Calculated properties

[DFT (LDA)] orthorhombic Tl2Ni3Se4 (space group Fmmm) (remark: doubtful: it includes the strain energy of another functional's geometry): heat of formation = -0.22 eV per atom
[DFT-PBEsol] orthorhombic Hf5C4As (space group Immm): heat of formation = -0.85 eV per atom